First-principles data

## Ag3Hg2In3Te4Se4 (space group P2, #3)
DFT (r2SCAN) results
formation energy referenced to the P-4 phases of Ag3Hg2In3Te8 and Ag3Hg2In3Se8: 11.71 meV/atom